Relaxed structures from a DFT study of an ordered monolayer of the thiol C12H10S (R-SH → RS* + ½ H2, R = biphenyl-4-yl) on bare Ir(111)

They can include metastable forms, forms that only their symmetry keeps from distorting, and reference structures, such as a clean host or a free molecule. Many lattices were held, and may come from another functional. Learned potentials proposed many of the starting structures, and made any amorphous part.

A slab (24 C, 18 H, 24 Ir and 2 S atoms), relaxed in rev-vdW-DF2 with the first 12 atoms held:
68
Lattice="-8.1328 0 0 0 -4.6954 0 0 0 36" pbc="T T F"
Ir -5.422 -3.13 1
Ir -2.711 -3.13 1
Ir 0 -3.13 1
Ir -6.777 -0.783 1
Ir -4.066 -0.783 1
Ir -1.355 -0.783 1
Ir -6.777 -3.913 3.213
Ir -4.066 -3.913 3.213
Ir -1.355 -3.913 3.213
Ir -5.422 -1.565 3.213
Ir -2.711 -1.565 3.213
Ir 0 -1.565 3.213
Ir -6.778 -2.353 5.38
Ir -2.71 -0.006 5.379
Ir -4.065 -2.351 5.46
Ir -1.356 -2.353 5.466
Ir -8.131 -0.005 5.466
Ir -5.424 -0.004 5.46
Ir -5.405 -3.14 7.65
Ir -2.714 -3.116 7.658
Ir -0.016 -3.141 7.659
Ir -6.773 -0.768 7.659
Ir -4.081 -0.792 7.65
Ir -1.339 -0.794 7.658
S -6.79 -2.348 9.355
S -2.701 0 9.356
C -2.72 -4.687 11.137
C -6.806 -2.339 11.136
H -8.127 -4.046 11.266
H -4.034 -2.97 11.254
H -1.407 -1.702 11.289
H -5.489 -0.627 11.275
C -3.474 -3.723 11.817
C -7.554 -3.3 11.824
C -6.062 -1.376 11.828
C -1.988 -0.955 11.837
C -3.481 -3.729 13.209
C -7.55 -3.292 13.217
C -6.081 -1.378 13.22
C -2.019 -0.952 13.229
H -4.06 -2.969 13.738
H -8.131 -4.047 13.752
H -1.451 -1.71 13.773
H -5.509 -0.619 13.758
C -2.759 -4.688 13.938
C -6.821 -2.333 13.936
C -2.771 -4.683 15.428
C -6.833 -2.33 15.427
H -5.522 -4.04 15.621
H -1.458 -2.973 15.617
H -4.085 -1.698 15.606
H -0.016 -0.621 15.599
C -2.044 -3.727 16.148
C -7.574 -1.377 16.138
C -3.511 -0.94 16.142
C -6.106 -3.285 16.15
C -2.05 -3.725 17.543
C -6.115 -3.284 17.545
C -7.594 -1.382 17.533
C -3.529 -0.93 17.537
H -5.539 -4.039 18.082
H -1.472 -2.97 18.077
H -4.118 -1.681 18.067
H -0.052 -0.631 18.059
C -2.797 -4.672 18.243
C -6.862 -2.334 18.242
H -2.808 -4.667 19.337
H -6.874 -2.337 19.336

A slab (24 C, 18 H, 24 Ir and 2 S atoms), relaxed in rev-vdW-DF2 with the first 12 atoms held:
68
Lattice="-1.3555 7.0432 0 -5.4218 0 0 0 0 36" pbc="T T F"
Ir -5.422 1.565 1
Ir -2.711 1.565 1
Ir -4.066 3.913 1
Ir -1.355 3.913 1
Ir -5.422 6.261 1
Ir -2.711 6.261 1
Ir -4.066 0.782 3.213
Ir -1.355 0.782 3.213
Ir -5.422 3.13 3.213
Ir -2.711 3.13 3.213
Ir -4.066 5.478 3.213
Ir -1.355 5.478 3.213
Ir -1.353 2.348 5.428
Ir -5.423 4.688 5.4
Ir -6.768 7.035 5.425
Ir -4.074 7.038 5.419
Ir -4.068 2.342 5.465
Ir -2.714 4.687 5.458
Ir -1.39 3.902 7.647
Ir -2.712 6.221 7.63
Ir -5.418 6.25 7.648
Ir -5.375 1.563 7.66
Ir -2.735 1.572 7.664
Ir -4.054 3.892 7.678
S -1.358 0.841 9.346
S -5.384 4.677 9.421
H -3.525 2.07 10.823
H -2.888 5.424 10.78
C -1.548 1.239 11.064
C -4.898 4.721 11.149
C -2.751 1.77 11.538
C -3.636 5.176 11.54
H -5.014 0.456 11.562
H -1.362 3.921 11.824
C -0.516 0.9 11.942
C -5.821 4.332 12.125
C -2.93 1.918 12.913
C -3.346 5.294 12.893
H -2.355 5.643 13.163
C -0.707 1.08 13.304
H -3.859 2.357 13.283
C -5.511 4.463 13.478
C -1.922 1.559 13.824
C -4.269 4.975 13.906
H -5.335 0.781 13.988
H -0.84 4.14 14.202
H -1.931 5.952 15.006
H -4.077 0.777 15.307
C -2.117 1.679 15.285
C -3.924 5.156 15.338
H -5.57 2.469 15.657
C -2.682 5.676 15.746
C -3.305 1.261 15.906
C -1.097 2.175 16.105
H -5.838 4.506 16.104
C -4.845 4.864 16.358
C -2.386 5.887 17.09
C -3.477 1.376 17.281
H -1.421 6.314 17.359
C -1.278 2.315 17.481
H -4.401 1.023 17.74
C -4.542 5.051 17.704
C -2.474 1.927 18.076
H -5.894 2.731 18.088
C -3.306 5.564 18.084
H -5.296 4.82 18.461
H -3.069 5.735 19.137
H -2.618 2.032 19.155

A slab (24 C, 18 H, 24 Ir and 2 S atoms), relaxed in rev-vdW-DF2 with the first 12 atoms held:
68
Lattice="-8.1328 0 0 0 -4.6954 0 0 0 36" pbc="T T F"
Ir -5.422 -3.13 1
Ir -2.711 -3.13 1
Ir 0 -3.13 1
Ir -6.777 -0.783 1
Ir -4.066 -0.783 1
Ir -1.355 -0.783 1
Ir -6.777 -3.913 3.213
Ir -4.066 -3.913 3.213
Ir -1.355 -3.913 3.213
Ir -5.422 -1.565 3.213
Ir -2.711 -1.565 3.213
Ir 0 -1.565 3.213
Ir -2.709 -4.682 5.437
Ir -4.077 -2.356 5.433
Ir -1.344 -2.356 5.436
Ir -6.778 -2.334 5.437
Ir -5.411 -0.009 5.434
Ir -0.011 -0.009 5.436
Ir -5.397 -3.121 7.65
Ir -2.715 -3.164 7.655
Ir -0.025 -3.117 7.655
Ir -6.773 -0.816 7.656
Ir -4.09 -0.774 7.65
Ir -1.33 -0.769 7.655
S -6.793 -3.921 9.345
S -2.699 -1.574 9.345
C -6.808 -3.923 11.124
C -2.728 -1.573 11.125
H -4.045 -3.286 11.241
H -1.409 -4.562 11.277
H -8.13 -2.217 11.251
H -5.492 -0.94 11.266
C -7.557 -2.962 11.809
C -3.483 -2.535 11.804
C -1.993 -0.611 11.824
C -6.066 -0.19 11.818
C -7.554 -2.967 13.203
C -3.49 -2.531 13.197
C -2.024 -0.616 13.217
C -6.087 -0.186 13.21
H -4.071 -3.29 13.725
H -0.004 -2.213 13.736
H -5.516 -0.946 13.749
H -1.452 -4.556 13.761
C -6.825 -3.925 13.925
C -2.765 -1.575 13.925
C -6.839 -3.927 15.415
C -2.778 -1.577 15.415
H -4.094 -4.564 15.587
H -1.46 -3.282 15.611
H -5.526 -2.219 15.61
H -0.021 -0.943 15.588
C -6.113 -2.973 16.139
C -2.048 -2.529 16.139
C -3.519 -0.624 16.126
C -7.581 -0.185 16.126
C -6.122 -2.973 17.534
C -2.055 -2.526 17.535
C -3.537 -0.626 17.521
C -7.602 -0.178 17.521
H -4.126 -4.569 18.047
H -0.06 -0.93 18.048
H -1.475 -3.277 18.072
H -5.545 -2.22 18.071
C -6.871 -3.921 18.231
C -2.803 -1.576 18.231
H -6.885 -3.918 19.324
H -2.813 -1.577 19.325

A slab (24 C, 18 H, 24 Ir and 2 S atoms), relaxed in rev-vdW-DF2 with the first 12 atoms held:
68
Lattice="-8.1328 0 0 0 -4.6954 0 0 0 36" pbc="T T F"
Ir -5.422 -3.13 1
Ir -2.711 -3.13 1
Ir 0 -3.13 1
Ir -6.777 -0.783 1
Ir -4.066 -0.783 1
Ir -1.355 -0.783 1
Ir -6.777 -3.913 3.213
Ir -4.066 -3.913 3.213
Ir -1.355 -3.913 3.213
Ir -5.422 -1.565 3.213
Ir -2.711 -1.565 3.213
Ir 0 -1.565 3.213
Ir -1.355 -2.354 5.379
Ir -5.42 -0.006 5.38
Ir -4.066 -2.358 5.465
Ir -6.771 -2.349 5.457
Ir -2.706 -0.003 5.465
Ir 0 -0.009 5.457
Ir -8.11 -3.14 7.633
Ir -4.041 -0.794 7.645
Ir -5.418 -3.117 7.665
Ir -2.712 -3.139 7.662
Ir -6.781 -0.791 7.656
Ir -1.343 -0.769 7.664
S -5.446 -4.681 9.375
S -1.409 -2.332 9.38
H -3.144 -3.984 11.007
H -7.165 -2.937 10.979
C -5.854 -4.652 11.109
C -1.822 -2.28 11.109
H -4.59 -1.658 11.53
H -0.545 -0.578 11.504
C -6.718 -3.687 11.637
C -2.682 -3.237 11.658
C -1.214 -1.327 11.934
C -5.265 -0.907 11.947
C -6.988 -3.692 13.002
C -2.935 -3.225 13.025
C -1.481 -1.328 13.298
C -5.545 -0.894 13.309
H -3.613 -3.983 13.418
H -7.665 -2.926 13.382
C -6.41 -4.634 13.878
C -2.347 -2.275 13.885
H -5.074 -1.658 13.93
H -1.005 -0.559 13.908
C -6.697 -4.618 15.334
H -3.98 -3.978 15.323
H -8.044 -2.908 15.287
C -2.63 -2.269 15.343
H -5.424 -1.617 15.83
H -1.359 -0.565 15.811
C -7.564 -3.667 15.907
C -3.496 -3.212 15.931
C -2.038 -1.323 16.201
C -6.107 -0.856 16.207
C -7.828 -3.655 17.275
C -3.754 -3.207 17.3
C -2.294 -1.32 17.57
C -6.368 -0.842 17.575
H -4.431 -3.956 17.713
H -0.374 -2.902 17.676
C -7.231 -4.589 18.121
C -3.151 -2.265 18.132
H -5.892 -1.591 18.212
H -1.816 -0.564 18.196
H -7.439 -4.577 19.195
H -3.35 -2.266 19.208

A slab (24 C, 18 H, 28 Ir and 2 S atoms), relaxed in rev-vdW-DF2 with the first 14 atoms held:
72
Lattice="-9.4882 -2.3477 0 0 -4.6954 0 0 0 36" pbc="T T F"
Ir -6.777 -5.478 1
Ir -4.066 -5.478 1
Ir -8.133 -3.13 1
Ir -5.422 -3.13 1
Ir -2.711 -3.13 1
Ir 0 -3.13 1
Ir -1.355 -0.783 1
Ir -8.133 -6.261 3.213
Ir -6.777 -3.913 3.213
Ir -4.066 -3.913 3.213
Ir -1.355 -3.913 3.213
Ir -5.422 -1.565 3.213
Ir -2.711 -1.565 3.213
Ir 0 -1.565 3.213
Ir -8.135 -4.705 5.446
Ir -5.433 -4.682 5.448
Ir -2.706 -4.704 5.425
Ir -0.007 -4.689 5.445
Ir -6.783 -2.35 5.407
Ir -4.071 -2.346 5.423
Ir -1.354 -2.347 5.4
Ir -4.044 -5.455 7.595
Ir -2.744 -3.162 7.598
Ir -8.132 -3.14 7.585
Ir -9.48 -5.485 7.694
Ir -6.787 -5.473 7.694
Ir -5.397 -3.129 7.707
Ir -1.368 -0.788 7.709
S -1.159 -2.234 9.524
S -6.221 -2.02 9.586
H -8.794 -2.32 10.226
C -5.246 -5.861 10.82
H -3.599 -2.563 10.928
H -6.812 -4.38 11.005
C -0.319 -1.704 11.012
C -8.982 -2.933 11.112
C -5.898 -4.787 11.446
C -4.088 -1.702 11.391
H -1.275 -3.321 12.091
C -0.615 -2.451 12.16
C -8.438 -2.58 12.345
H -7.796 -6.394 12.383
C -5.389 -4.249 12.621
C -3.604 -1.167 12.586
H -5.894 -3.388 13.063
H -2.739 -1.634 13.055
C -4.234 -4.781 13.229
C -0.089 -2.074 13.389
C -8.743 -3.293 13.521
H -7.011 -5.917 14.124
H -1.687 -4.962 14.243
H -0.36 -2.671 14.259
C -3.709 -4.221 14.495
C -2.37 -4.401 14.884
C -8.277 -2.841 14.853
C -7.4 -6.442 15.001
H -5.584 -3.323 15.096
C -4.536 -3.473 15.352
H -9.427 -4.301 15.976
C -8.724 -3.471 16.031
C -1.887 -3.852 16.072
C -6.994 -6.008 16.261
H -6.305 -5.165 16.339
H -0.847 -4.014 16.353
C -4.051 -2.916 16.533
C -2.719 -3.102 16.902
H -4.721 -2.336 17.169
C -8.316 -3.039 17.291
C -7.449 -1.953 17.415
H -2.332 -2.663 17.825
H -8.687 -3.555 18.18
H -7.128 -6.304 18.402

A slab (24 C, 18 H, 28 Ir and 2 S atoms), relaxed in rev-vdW-DF2 with the first 14 atoms held:
72
Lattice="-9.4882 -2.3477 0 0 -4.6954 0 0 0 36" pbc="T T F"
Ir -6.777 -5.478 1
Ir -4.066 -5.478 1
Ir -8.133 -3.13 1
Ir -5.422 -3.13 1
Ir -2.711 -3.13 1
Ir 0 -3.13 1
Ir -1.355 -0.783 1
Ir -8.133 -6.261 3.213
Ir -6.777 -3.913 3.213
Ir -4.066 -3.913 3.213
Ir -1.355 -3.913 3.213
Ir -5.422 -1.565 3.213
Ir -2.711 -1.565 3.213
Ir 0 -1.565 3.213
Ir -8.137 -4.682 5.442
Ir -5.42 -4.697 5.419
Ir -2.706 -4.693 5.39
Ir -6.78 -2.344 5.417
Ir -4.056 -2.336 5.446
Ir -0.002 -0.001 5.424
Ir -1.345 -2.354 5.471
Ir -6.746 -5.455 7.601
Ir -5.444 -3.124 7.609
Ir -2.72 -3.13 7.649
Ir -1.357 -0.814 7.63
Ir -9.467 -5.472 7.705
Ir -4.119 -5.499 7.669
Ir -8.099 -3.139 7.702
S -2.797 -4.625 9.4
S -8.824 -6.719 9.603
H -1.486 -2.29 10.475
H -6.2 -2.971 10.72
C -7.664 -6.07 10.802
C -2.786 -3.917 11.04
H -8.886 -4.32 11.117
C -1.954 -2.825 11.306
C -6.606 -2.142 11.31
C -8.124 -4.974 11.544
H -4.111 -5.411 11.868
C -3.442 -4.575 12.084
C -1.719 -2.452 12.624
C -6.135 -1.899 12.602
C -7.647 -4.744 12.825
H -1.052 -1.608 12.801
H -5.351 -2.557 12.985
C -6.685 -5.584 13.42
C -3.207 -4.177 13.397
H -8.048 -3.889 13.37
C -2.304 -3.137 13.707
H -3.721 -4.72 14.192
H -0.676 -1.11 14.632
C -6.31 -5.411 14.847
H -4.815 -2.295 14.895
C -1.952 -2.807 15.11
H -7.702 -3.787 15.233
C -1.068 -1.755 15.421
C -5.335 -1.524 15.466
C -6.946 -4.448 15.656
H -3.149 -4.385 16.011
C -2.456 -3.562 16.186
C -0.685 -1.493 16.734
C -5.021 -1.375 16.816
H -0.007 -0.661 16.936
C -6.639 -4.305 17.007
H -4.26 -2.02 17.258
C -2.077 -3.296 17.501
C -5.673 -5.116 17.599
H -7.151 -3.539 17.595
C -1.181 -2.265 17.785
H -2.483 -3.915 18.306
H -5.426 -5.005 18.658
H -0.877 -2.06 18.814

A slab (24 C, 18 H, 28 Ir and 2 S atoms), relaxed in rev-vdW-DF2 with the first 14 atoms held:
72
Lattice="-5.4218 -4.6954 0 1.3555 -7.0432 0 0 0 36" pbc="T T F"
Ir -4.066 -10.174 1
Ir -2.711 -7.826 1
Ir 0 -7.826 1
Ir -4.066 -5.478 1
Ir -1.355 -5.478 1
Ir -2.711 -3.13 1
Ir 0 -3.13 1
Ir -4.066 -8.608 3.213
Ir -1.355 -8.608 3.213
Ir -2.711 -6.261 3.213
Ir 0 -6.261 3.213
Ir -4.066 -3.913 3.213
Ir -1.355 -3.913 3.213
Ir 0 -1.565 3.213
Ir -2.704 -9.399 5.427
Ir -4.068 -7.049 5.4
Ir -1.358 -7.026 5.429
Ir 1.345 -7.047 5.418
Ir -2.703 -4.701 5.418
Ir -0.015 -4.711 5.428
Ir -1.36 -2.349 5.435
Ir -4.048 -10.165 7.608
Ir -2.753 -7.859 7.602
Ir -4.087 -5.518 7.6
Ir 0.028 -3.117 7.601
Ir 0.036 -7.826 7.679
Ir -2.729 -3.134 7.651
Ir -1.341 -5.476 8.009
S -1.051 -7.223 9.608
S -2.341 -4.151 9.675
H 0.696 -3.959 10.189
H -4.962 -4.787 10.5
C -1.27 -3.364 10.882
C 0.117 -3.509 11.004
C -0.211 -6.673 11.095
C 1.161 -6.809 11.316
H -1.721 -9.645 11.794
H -2.136 -6.177 11.946
C -2.004 -2.776 11.923
C -1.063 -6.288 12.14
C -4.681 -7.863 12.207
H -3.608 -8.046 12.322
C -3.752 -11.273 12.596
H -4.042 -4.385 12.782
C -1.375 -2.454 13.115
C -0.006 -2.701 13.302
C -0.539 -6.05 13.402
C 0.831 -6.213 13.663
H -1.936 -1.984 13.924
H -3.14 -6.098 13.997
H -1.187 -5.713 14.212
H -2.374 -9.567 14.447
C -4.86 -7.202 14.651
C -3.661 -6.511 14.861
C -4.089 -10.719 15.039
C -2.91 -10.004 15.29
H -1.059 -3.56 15.62
C -0.132 -3 15.771
H -0.288 -7.124 15.955
C 0.619 -6.539 16.134
C -3.173 -6.3 16.15
H -2.254 -5.727 16.302
C -2.453 -9.808 16.592
H -1.543 -9.228 16.768
C 0.364 -2.807 17.057
C -3.869 -6.796 17.252
C 1.075 -6.346 17.437
C -3.171 -10.327 17.672
H -0.179 -3.216 17.914
H 0.515 -6.77 18.275
H -3.487 -6.629 18.262
H -2.817 -10.171 18.694

A slab (24 C, 18 H, 28 Ir and 2 S atoms), relaxed in rev-vdW-DF2 with the first 14 atoms held:
72
Lattice="-9.4882 -2.3477 0 0 -4.6954 0 0 0 36" pbc="T T F"
Ir -6.777 -5.478 1
Ir -4.066 -5.478 1
Ir -8.133 -3.13 1
Ir -5.422 -3.13 1
Ir -2.711 -3.13 1
Ir 0 -3.13 1
Ir -1.355 -0.783 1
Ir -8.133 -6.261 3.213
Ir -6.777 -3.913 3.213
Ir -4.066 -3.913 3.213
Ir -1.355 -3.913 3.213
Ir -5.422 -1.565 3.213
Ir -2.711 -1.565 3.213
Ir 0 -1.565 3.213
Ir -9.481 -7.037 5.447
Ir -8.135 -4.696 5.401
Ir -5.418 -4.694 5.422
Ir -2.707 -4.699 5.409
Ir -6.784 -2.357 5.424
Ir -1.355 -2.357 5.446
Ir -4.056 -2.335 5.449
Ir -6.746 -5.515 7.598
Ir -5.445 -3.108 7.595
Ir -1.357 -0.794 7.585
Ir -4.093 -5.476 7.708
Ir -8.123 -3.136 7.708
Ir -2.704 -3.128 7.693
Ir -0.01 -3.136 7.693
S -8.325 -4.583 9.52
S -3.263 -4.371 9.587
H -0.684 -4.663 10.223
C -4.234 -3.515 10.822
H -5.881 -4.912 10.933
C -9.161 -4.048 11.01
H -2.669 -2.032 11.004
C -0.497 -0.581 11.109
C -5.392 -4.05 11.395
C -3.582 -2.439 11.446
H -8.203 -5.665 12.087
C -8.864 -4.795 12.157
C -1.041 -4.924 12.342
H -1.684 -4.044 12.381
C -5.875 -3.513 12.59
C -4.092 -1.898 12.62
H -6.74 -3.98 13.059
H -3.587 -1.035 13.058
C -5.246 -2.429 13.23
C -9.39 -4.419 13.386
C -0.736 -0.943 13.518
H -2.463 -3.562 14.125
H -9.119 -5.017 14.255
H -7.785 -2.631 14.261
C -5.77 -1.866 14.495
C -7.105 -2.056 14.893
C -1.2 -0.491 14.85
C -2.075 -4.089 15
H -3.9 -5.641 15.082
C -4.946 -5.798 15.342
H -0.052 -1.953 15.971
C -0.753 -1.122 16.027
C -7.587 -6.197 16.079
C -2.477 -3.654 16.261
H -3.163 -2.809 16.34
H -8.625 -6.367 16.367
C -5.431 -5.235 16.521
C -6.759 -5.43 16.898
H -4.764 -4.641 17.147
C -1.159 -0.689 17.288
C -2.022 -4.297 17.415
H -7.146 -4.987 17.819
H -0.788 -1.207 18.177
H -2.34 -3.951 18.401

A slab (24 C, 18 H, 32 Ir and 2 S atoms), relaxed in rev-vdW-DF2 with the first 16 atoms held:
76
Lattice="-6.7773 -2.3477 0 1.3555 -7.0432 0 0 0 36" pbc="T T F"
Ir -5.422 -7.826 1
Ir -2.711 -7.826 1
Ir -4.066 -5.478 1
Ir -1.355 -5.478 1
Ir -5.422 -3.13 1
Ir -2.711 -3.13 1
Ir 0 -3.13 1
Ir -1.355 -0.783 1
Ir -4.066 -8.608 3.213
Ir -5.422 -6.261 3.213
Ir -2.711 -6.261 3.213
Ir 0 -6.261 3.213
Ir -4.066 -3.913 3.213
Ir -1.355 -3.913 3.213
Ir -2.711 -1.565 3.213
Ir 0 -1.565 3.213
Ir -4.065 -7.051 5.447
Ir -1.363 -7.045 5.417
Ir 1.348 -7.027 5.419
Ir -5.43 -4.697 5.417
Ir -2.719 -4.682 5.415
Ir -0.001 -4.691 5.413
Ir -1.358 -2.354 5.441
Ir -4.069 -2.344 5.412
Ir -4.036 -5.465 7.598
Ir -1.393 -5.485 7.596
Ir -5.46 -3.134 7.596
Ir -1.325 -0.769 7.596
Ir -5.428 -7.833 7.7
Ir -2.696 -7.817 7.703
Ir -2.716 -3.145 7.687
Ir 0.007 -3.116 7.685
S 0.491 -4.366 9.579
S -3.577 -2.086 9.579
H -1.331 -6.429 10.38
H -5.841 -3.974 10.545
C -5.101 -5.999 10.711
C -2.382 -1.488 10.77
C -0.88 -7.169 11.048
H -4.199 -7.924 11.115
C -5.212 -4.663 11.117
C -4.283 -6.88 11.433
H -1.915 -3.507 11.404
C -1.822 -2.442 11.636
C -0.223 -6.768 12.21
C -4.552 -4.234 12.266
H -0.169 -5.698 12.43
C -3.629 -6.436 12.575
H -4.662 -3.188 12.565
C -1.178 -2.029 12.796
C -3.778 -5.115 13.048
H -3.034 -7.156 13.141
C -1.07 -0.662 13.131
H -0.747 -2.789 13.454
H -5.468 -7.599 13.799
C -3.194 -4.704 14.346
C -0.498 -0.232 14.428
H -1.796 -6.363 14.477
C -5.451 -8.311 14.624
H -4.439 -2.936 14.592
C -2.2 -5.48 14.975
C -3.653 -3.558 15.026
H -0.834 -2.131 15.426
C -0.455 -1.113 15.526
C -4.952 -7.895 15.858
H -4.586 -6.871 15.974
C -1.707 -5.147 16.236
C -3.154 -3.22 16.283
H -0.938 -5.773 16.693
H -3.535 -2.328 16.784
C 0.028 -0.694 16.765
C -4.928 -8.779 16.939
C -2.187 -4.017 16.9
H 0.04 -1.398 17.601
H -4.549 -8.452 17.911
H -1.805 -3.754 17.89

A slab (24 C, 18 H, 32 Ir and 2 S atoms), relaxed in rev-vdW-DF2 with the first 16 atoms held:
76
Lattice="-8.1328 4.6954 0 -2.7109 -4.6954 0 0 0 36" pbc="T T F"
Ir -2.711 -3.13 1
Ir -6.777 -0.783 1
Ir -4.066 -0.783 1
Ir -1.355 -0.783 1
Ir -8.133 1.565 1
Ir -5.422 1.565 1
Ir -2.711 1.565 1
Ir -6.777 3.913 1
Ir -5.422 -1.565 3.213
Ir -2.711 -1.565 3.213
Ir -9.488 0.783 3.213
Ir -6.777 0.783 3.213
Ir -4.066 0.783 3.213
Ir -1.355 0.782 3.213
Ir -8.133 3.13 3.213
Ir -5.422 3.13 3.213
Ir -4.066 -2.351 5.417
Ir -8.13 -0.011 5.434
Ir -2.711 -0.007 5.433
Ir -9.486 2.345 5.416
Ir -6.775 2.348 5.42
Ir -4.065 2.345 5.422
Ir -5.422 -0.013 5.453
Ir -8.131 4.683 5.451
Ir -2.715 -3.157 7.587
Ir -5.422 -3.102 7.607
Ir -5.423 1.533 7.594
Ir -8.13 1.594 7.592
Ir -9.492 -0.764 7.705
Ir -6.773 -0.773 7.711
Ir -4.078 -0.772 7.7
Ir -1.35 -0.772 7.691
S -8.139 -1.12 9.606
S -2.703 -1.058 9.581
H -8.315 1.972 9.865
H -3.23 -4.006 10.418
C -2.613 0.276 10.769
C -8.161 1.482 10.841
C -8.08 0.091 10.936
C -4.089 -3.834 11.076
H -4.688 0.054 11.369
C -3.716 0.501 11.607
H -8.051 3.358 11.866
C -8.027 2.271 11.981
C -3.953 -3.055 12.22
C -7.915 -0.497 12.2
H -7.892 -1.584 12.28
H -2.967 -2.634 12.43
C -3.558 1.264 12.759
C -5.029 -2.853 13.11
C -7.791 0.293 13.337
C -7.82 1.698 13.253
H -4.427 1.387 13.409
H -0.501 -0.408 13.694
H -2.843 -1.389 13.928
H -7.69 -0.198 14.307
C -4.846 -2.108 14.38
C -7.611 2.532 14.458
C -8.074 3.858 14.529
C -3.648 -1.421 14.663
H -4.078 2.078 15.218
C -5.846 -2.093 15.374
H -6.514 1.001 15.539
C -6.907 2.02 15.565
H -2.769 -3.712 15.68
C -10.543 -0.049 15.654
C -3.452 -0.766 15.878
H -2.507 -0.25 16.061
C -5.654 -1.432 16.587
C -9.843 -0.572 16.744
C -6.678 2.803 16.695
C -4.455 -0.766 16.85
H -6.453 -1.442 17.333
H -6.129 2.378 17.54
H -9.653 0.049 17.623
H -4.3 -0.252 17.802

A slab (24 C, 18 H, 32 Ir and 2 S atoms), relaxed in rev-vdW-DF2 with the first 16 atoms held:
76
Lattice="-10.8437 0 0 0 -4.6954 0 0 0 36" pbc="T T F"
Ir -8.133 -3.13 1
Ir -5.422 -3.13 1
Ir -2.711 -3.13 1
Ir 0 -3.13 1
Ir -9.488 -0.783 1
Ir -6.777 -0.783 1
Ir -4.066 -0.783 1
Ir -1.355 -0.783 1
Ir -9.488 -3.913 3.213
Ir -6.777 -3.913 3.213
Ir -4.066 -3.913 3.213
Ir -1.355 -3.913 3.213
Ir -8.133 -1.565 3.213
Ir -5.422 -1.565 3.213
Ir -2.711 -1.565 3.213
Ir 0 -1.565 3.213
Ir -8.12 -4.695 5.419
Ir -2.715 -4.682 5.443
Ir -9.47 -2.353 5.425
Ir -6.774 -2.343 5.438
Ir -4.065 -2.343 5.416
Ir -1.357 -2.346 5.413
Ir -10.841 -0.006 5.401
Ir -5.414 -0.006 5.458
Ir -10.832 -3.142 7.599
Ir -5.415 -3.122 7.591
Ir -9.522 -0.809 7.594
Ir -1.303 -0.747 7.596
Ir -8.166 -3.131 7.689
Ir -2.701 -3.134 7.676
Ir -6.794 -0.792 7.705
Ir -4.071 -0.791 7.701
S -2.855 -1.714 9.524
S -7.451 -4.242 9.594
H -4.806 -3.913 10.135
H -10.215 -3.329 10.163
C -8.755 -0.152 10.669
C -9.94 -4.127 10.864
C -4.646 -3.305 11.031
C -3.737 -2.248 10.995
H -7.491 -1.742 11.433
C -8.408 -1.161 11.582
C -10.736 -4.378 11.977
H -0.791 -3.767 12.098
H -2.728 -0.715 12.139
H -6.011 -4.44 12.22
C -5.32 -3.594 12.214
C -3.455 -1.53 12.164
C -9.207 -1.393 12.697
C -10.372 -0.636 12.95
C -4.137 -1.827 13.34
C -5.099 -2.854 13.393
H -8.882 -2.166 13.397
H -7.407 -4.307 13.679
H -1.739 -3.905 13.807
H -3.93 -1.217 14.22
C -0.292 -0.789 14.215
C -1.402 -4.668 14.512
C -7.023 -3.915 14.622
C -5.843 -3.144 14.641
H -9.894 -2.386 15.025
C -10.744 -1.723 15.197
H -8.639 -0.095 15.747
C -2.088 -0.09 15.72
C -7.731 -4.184 15.793
H -2.943 -4.132 15.916
C -5.406 -2.652 15.887
H -4.491 -2.058 15.952
C -0.576 -1.831 16.41
C -1.679 -1.019 16.68
C -7.286 -3.68 17.017
C -6.12 -2.912 17.056
H -0.243 -2.57 17.143
H -2.212 -1.105 17.631
H -7.842 -3.888 17.934
H -5.76 -2.508 18.006
